Calculated properties

BEEF-vdW + harmonic transition-state theory on rescaled rev-vdW-DF2 geometries and vibrations run on inward transport of N at the Al-terminated γ-TiAl(110) surface, indices of the four-atom cell, 1.5 N atoms/nm², from its most stable site up to 2.15 Å deep to that 2.15 to 5 Å deep (remark: not checked against measurements) finished: lg(k/s⁻¹) at 200 °C = -11.7, lg(k/s⁻¹) at 300 °C = -7.3, lg(k/s⁻¹) at 400 °C = -4.3
optB88-vdW//rev-vdW-DF2 run on the reaction HCN* → CN* + H* on Al/Ru-terminated RuAl(110) (remark: not checked against measurements) finished: surface reaction energy ΔE, each adsorbate in its own cell = 0.17 eV
DFT (r2SCAN) run on a-InZnO (In:Zn = 1:5), Zn atom (bonded to 4 O; 3.93 Å from the defect) at an O vacancy (charge 0; the missing O was bonded to 1 In and 3 Zn; nearest metals Zn at 1.3 Å, Zn at 1.5 Å, Zn at 2.1 Å, In at 2.6 Å and In at 3.4 Å) (remark: such values missed their lab check; a learned potential made the glass; includes a lasting rearrangement of the glass) finished: ⁶⁷Zn NQCC (C_Q) = -12.4 MHz, η_Q = 0.24
hybrid DFT (HSE06) run on tetragonal strontium titanate (I4/mcm, tetragonal), Mg-for-Ti substitution paired with H in an interstitial position (Mg_Ti–H_i), charge 0, spin 1/2, about C1 symmetry, nucleus: O with 1 Ti at 2.02 Å, 1 Mg at 2.05 Å and 3 Sr at 2.77 to 2.81 Å, with the most spin (remark: this charge is never the stable one; some of the distortion may be the host's own) finished: ¹⁷O principal hyperfine coupling constant (smallest in magnitude) = 72.8 MHz, principal component of A(¹⁷O) with the second-largest magnitude = 73.8 MHz, largest-magnitude principal value of the ¹⁷O hyperfine tensor = -263 MHz, core-polarization contribution to the ¹⁷O isotropic hyperfine coupling constant = 96.0 MHz
LDA on r2SCAN+rVV10 geometries run on Mo/o-HfO2/Mo stack in short circuit ((001)-oriented Pca2_1 film, (110)-oriented metal), 8 cation planes thick, bcc Mo strained to fit the film, abrupt single-domain model, polarization counted from cubic fluorite, with 1/2 O added for each outermost cation at its top interface, polarized toward the top interface (remark: not checked against measurements) finished: top-contact Schottky barrier for electrons minus that of the stoichiometric contact = -0.64 eV
r2SCAN on r2SCAN+rVV10 geometries run on TiO2 with an amorphous structure, one triplet O2 molecule, lowest-energy solute site in one amorphous cell, centred 1.99 Å from the nearest atom of the solute-free host, minimum solute–host separation r(O–O) = 2.39 Å (remark: not checked against measurements; a learned potential made the glass; the search can miss sites where the gas takes an electron or reacts) finished: E(host + dissolved gas) − E(host) − E(free gas) = 1.17 eV
PBEsol + Kubo-Greenwood run on rhodium silicide (Pnma, orthorhombic), random distribution of N on the Rh sublattice, 6.0 defects per 100 lattice sites, i.e. 12% of the Rh sublattice, static lattice, directionally averaged (remark: the true value may be far higher, owing to localization; the host has few or slow carriers, so it may be off severalfold; many defects may have changed form on relaxing) finished: electrical resistivity in the T → 0 limit = 291 μΩ cm, residual resistivity per unit defect concentration = 48 μΩ cm per % of sites
r2SCAN on HSE06 geometries run on gallium arsenide, O-for-As substitution paired with a Te-for-As substitution (O_As–Te_As), charge +1, spin 1/2, about C1 symmetry, nucleus: Ga with 4 As at 2.45 Å, 4.05 Å from the atom with the most spin, the higher in isotropic coupling's size of 2 such (remark: this charge is never the stable one) finished: site spin magnetisation (Voronoi-cell integration) = 0.024 electrons
HSE06 on r2SCAN geometries run on a-GaZnO (Ga:Zn = 1:2), Zn atom (bonded to 4 O; 3.78 Å from the defect) at an O vacancy holding one H (charge -1; as H on metal; the missing O was bonded to 1 Ga and 2 Zn; nearest metals Zn at 1.5 Å, Ga at 1.6 Å, Zn at 1.9 Å, Ga at 3.2 Å and Zn at 3.2 Å) (remark: such values missed their lab check; a learned potential made the glass; metals trap two of the electrons, and in HSE06 such forms are almost never as stable as charge +1) finished: ⁶⁷Zn NQCC (C_Q) = 20.0 MHz
DFT (r2SCAN) run on TiN(111)/o-Hf0.5Zr0.5O2/TiN(111) capacitor with 5.6 excess O atoms/nm², O atom (bonded to 2 Zr at 2.14 to 2.18 Å and 2 Hf at 2.18 to 2.19 Å; 2.8 Å from the defect's centre; 4.3 Å into the orthorhombic Hf0.5Zr0.5O2 from the electrode's outer plane that the polarization points towards) at an O vacancy (1.5 Å outside the electrode's outer plane that the polarization points towards) in a stack (remark: one small model of the interface; the oxide has a head-to-head domain wall; includes a wider rearrangement of the stack; atoms move off their sites) finished: O Bader charge (ground state) = -1.38 e, electron gain on the core-hole atom in bands within about 1 eV of the Fermi level = 0.00
RPBE//r2SCAN+rVV10 run on H-adsorbed Au(100) (θ = 5.9 H/nm², initially adsorbate-free surface), removal of one surface atom as Au(g), 1.34 nm² supercell (remark: not checked against measurements; an upper bound) finished: energy required for removal at the least strongly held site found, any ligands being taken from the surface = 2.89 eV
rev-vdW-DF2 run on clean Mo(110), band of the C-O stretch of O bonded to C and Mo (one mode per cell) at the reacting site after the step W(CO)6 → W(CO)5* + CO*, 1.1 nm² surface cell (remark: the product may have lower forms) finished: mean bond distance of the stretching bonds = 1.292 Å
TASK on r2SCAN geometries run on ZnSe (F-43m) at a substitutional Br doping level of 3.4×10²⁰ cm⁻³ (Se-site dopant fraction x = 1.56%), periodic dopants in the neutral charge state, lattice vectors of the r2SCAN-relaxed undoped host, spin-orbit effects omitted (remark: the same calculation in HSE06 missed its lab check) finished: theoretical change in E_g with doping (host-like valence edge to host-like conduction edge) = -0.028 eV
rev-vdW-DF2//r2SCAN+rVV10 run on acetic acid adsorbed on chlorinated α-Al2O3(0001), with 5.1 terminal Cl and 5.1 bridging OH per nm², coverage 0.73 per nm², intact (remark: not checked against measurements) finished: adsorption energy (negative if bound) = -1.01 eV
optB88-vdW//rev-vdW-DF2 run on reaction Rh(Me-amd)(CO)2* → Rh(CH3NC(CH3)NCH2)(CO)2* + H* on Rh(111) precovered with 10.2 H per nm², 1.57 nm² cell, Me-amd: N,N'-dimethylacetamidinate (remark: the same calculation in rev-vdW-DF2 missed its lab check on clean surfaces' barriers; a ligand is bound by another atom than usual) finished: intrinsic activation energy of the surface step, from the adsorbed reactant = 0.77 eV
r2SCAN ΔSCF on HSE06 geometries run on amorphous HfO2 on amorphous InGaZn4O7, O atom (bonded to 1 Ga at 1.85 Å and 3 Zn at 2.06 to 2.18 Å; 4.9 Å from the defect's centre; 5.9 Å into the amorphous InGaZn4O7 from the other interface) at an O vacancy (charge +2; 5.5 Å into the amorphous InGaZn4O7 from the interface) in a stack (remark: atoms' shifts narrowly missed their lab check; one small model of the interface; includes a wider rearrangement of the stack) finished: O 1s binding energy shift with respect to the same atom without the defect = 0.65 eV
HSE06 on r2SCAN geometries run on amorphous In-Zn oxide (In:Zn = 1:2), Zn atom (bonded to 4 O at 1.93 to 2.01 Å), defect-free, quenched sample 4 (remark: such values missed their lab check; a learned potential made the glass) finished: ⁶⁷Zn NQCC (C_Q) = -18.8 MHz
r2SCAN+rVV10 run on a-Si:H with 10 at.% H (H12Si108 model), one CH4 molecule, at one cell's bottleneck, in a ring of 10 Si atoms, centred 2.05 Å from the nearest atom of the undisturbed glass, closest contact H to Si 1.78 Å, at the transition state (remark: a learned potential made the glass; bonds of the glass change; a lower path may be missing) finished: 13th highest guest harmonic frequency in the frozen-host approximation = 380 cm-1, 14th highest guest harmonic frequency in the frozen-host approximation = 320 cm-1
RPBE run on fcc Ir Σ7 (321)[-111] symmetrical tilt boundary containing Al, areal solute density 1/0.83 nm⁻² (remark: the same calculation in r2SCAN missed its lab check) finished: min E_seg vs. substitutional solute in bulk Ir (E_seg < 0: segregation favored) = -0.13 eV
rev-vdW-DF2 run on the reaction HfF2* + H* → HfF* + HF* on Si-terminated HfSi(210) (axes b < c < a) finished: hafnium-fluorine distance in the activated complex (bond being broken) = 3.51 Å, F···H distance in the TS geometry (bond making) = 1.18 Å, magnitude of the imaginary frequency at the transition state in the rigid-slab approximation = 891 cm-1, net charge on the adsorbate at the saddle point (Bader partitioning) = 0.07 e, ZPE difference between transition state and initial state = -0.07 eV
B3LYP-D4/C-PCM with no outer waters run on [Au(C3H2O4)(OH)]²⁻ anion in water, linear, singlet, ligand bound by 1 carboxyl O; ligand, in any protonation state: malonate finished: bond distance between the gold centre and the carboxyl O donor atom = 2.051 Å, Au–O distance to the hydroxido ligand = 2.012 Å
PBEsol on HSE06 geometries run on m-zirconia, Cl-for-O substitution paired with a Ga-for-Zr substitution (Cl_O–Ga_Zr), charge -1, spin 1/2, on the O site with 3 Zr at a mean 2.09 Å, about C1 symmetry, nucleus: Zr with 6 O at 2.12 to 2.29 Å and 1 Cl at 2.51 Å, with the most spin (remark: not checked against measurements; this charge is never the stable one) finished: e²qQ/h (⁹¹Zr) = -18.1 MHz
PBEsol on r2SCAN geometries run on substitutional Nb on the Ti site in amorphous TiSi, averaged over sites (remark: not checked against measurements; a learned potential made the glass) finished: substitution energy with bulk Nb and bulk Ti as reference states = 0.31 eV
hybrid DFT (HSE06) run on β-gallium oxide, Ti-for-Ga substitution paired with an O monovacancy (Ti_Ga–V_O), 6 O around the Ga site (mean 2.00 Å) and 4 Ga around the O site (mean 2.01 Å), M = 0 μ_B for charge +3, 1 μ_B for charge +2 (remark: one charge is never the lowest (negative U); the pair isn't bound at some charges) finished: configuration coordinate displacement ΔQ for the +3/+2 transition = 1.66 amu^½ Å, largest atomic displacement between the +3 and +2 charge states = 0.13 Å
DD-PBE0 on HSE06 geometries run on germanium, Sn at a substitutional site paired with H in an interstitial position (Sn_Ge–H_i), at the measured lattice, charge 0, spin 1/2, about C3v symmetry, nucleus: Ge with 4 Ge at 2.44 to 2.45 Å and 1 H at 2.77 Å, 3.97 Å from the atom with the most spin, mean of 3 alike (remark: this charge is never the stable one; sensitive to the k-mesh) finished: site spin magnetisation (Voronoi-cell integration) = 0.042 electrons
binary-encounter-Bethe (BEB) theory on G0W0 levels//ωB97X-D3(BJ) run on gaseous Sn(O2CH), name: (formato)tin (remark: this method missed its lab check) finished: peak electron-impact total ionization cross section (TICS) = 9.41 Å²
DFT (r2SCAN) run on C-type yttrium oxide, Ge-for-Y substitution paired with a Zr-for-Y substitution (Ge_Y–Zr_Y), lowest formation energy configuration for each q (remark: its two charges lie on unlike sites or axes; not checked against measurements) finished: charge-state transition level (0/−1) referenced to the VBM = 4.00 eV, ∂(ε(0/-1) − E_VBM)/∂P = 27 meV/GPa, pressure derivative of the (0/-1) level depth below the conduction-band minimum = 0 meV/GPa
hybrid DFT (HSE06) run on zircon-type ZrSiO4, O monovacancy paired with an O monovacancy (V_O–V_O), charge -3, spin 1/2, about C1 symmetry, nucleus: Zr with 6 O at 2.20 to 2.68 Å and 1 Zr at 3.09 Å, with the most spin (remark: not checked against measurements) finished: e²qQ/h (⁹¹Zr) = 24.5 MHz, quadrupolar asymmetry parameter η_Q = 0.71
DFT (r2SCAN) run on wurtzite GaN (P63mc), Fe on Ga's site next to interstitial Be, charge +2, Cs symmetry, local vibrational mode: the 2nd highest of 5 finished: harm. freq. = 820 cm-1
DFT (r2SCAN) run on a-InGaO (In:Ga = 1:5), O atom (bonded to 3 Ga; 2.71 Å from the defect) at an O vacancy (charge +2; the missing O was bonded to 4 Ga; nearest metals Ga at 2.2 Å, Ga at 2.3 Å, Ga at 3.1 Å, Ga at 3.1 Å and Ga at 3.1 Å) (remark: not checked against measurements; a learned potential made the glass; includes a lasting rearrangement of the glass; without the cell's charged background, about 0.2 eV higher per unit of positive charge; with the core hole its sign may differ) finished: O 1s binding energy shift in the initial-state approximation, relative to the O mean in the pristine film = -0.07 eV, initial-state oxygen 1s core-electron binding energy minus that of the same atom without the defect = 0.00 eV
LAK on r2SCAN geometries run on In-Ga-Zn oxide (amorphous, 4:1:1 metal atomic ratio), O atom (bonded to 1 In, 1 Ga and 1 Zn; 2.75 Å from the defect) at an O vacancy (charge 0; the missing O was bonded to 2 In, 1 Ga and 1 Zn; nearest metals Zn at 1.7 Å, Ga at 1.7 Å, In at 2.4 Å, In at 2.4 Å and Ga at 3.3 Å) (remark: such values missed their lab check; a learned potential made the glass) finished: oxygen-17 quadrupolar coupling C_Q = 5.33 MHz
r2SCAN+rVV10//rev-vdW-DF2 run on reaction Cu(hfac)(cod)* → Cu(cod)* + hfac* on Al-terminated θ-CuAl2(001) precovered with 15.9 Al per nm², 1.83 nm² cell, cod: 1,5-cyclooctadiene, hfac: hexafluoroacetylacetonate (remark: the same calculation in rev-vdW-DF2 missed its lab check on clean surfaces' barriers; the surface itself rearranges; the saddle has no imaginary mode on a rigid slab) finished: intrinsic activation energy of the surface step, from the adsorbed reactant = 0.16 eV